DFT results

- Hf2O (Pnnm): r2SCAN meta-GGA volume 15 Å³ per atom
- NaCl-type SnAs: r²SCAN+rVV10 volume 23 Å³ per atom